Computed values

| formula | space group | case | method | remark | calculated lowest direct bandgap [eV] | experimental value |
|---|---|---|---|---|---|---|
| HfS₂ (hafnium(IV) sulfide) | I4̄2d | (110) face, slab thickness = 5.8 Å | PBE0@PBE | doubtful: the cells may differ in a second way, such as a distortion that only some of them made, so their differences needn't come from the stated change | 3.740 | - |
| SnSb₂Se₂Te₂ | R3m | two-dimensional crystal, layer number N = 1 | rVV10 | - | 0.460 | - |
| beta-SnF2 | P212121 | (001) surface, 12.4 Å film | PBEsol | doubtful: the cells may differ in a second way, such as a distortion that only some of them made, so their differences needn't come from the stated change | 3.938 | - |
| Sn2Pt2S3Se5 | Pm | sheet, 2 layers | HSE06@PBE | - | 1.758 | - |
| RbCs₂I₃(110) | I4/mmm | slab thickness = 7.5 Å | HSE06@PBE | - | 4.856 | - |
| zinc blende aluminum monophosphide(110) | F4̄3m | slab thickness = 7.7 Å | PBEsol | - | 1.728 | bulk AlP (F-43m): smallest direct gap 3.55 eV (300 K) |
| P-aurous bromide | - | two-dimensional crystal, layer number N = 1 | LDA | - | 1.906 | - |
| LiO4I | I41/a | sheet, 1 layer | PBE0@PBE | - | 5.793 | - |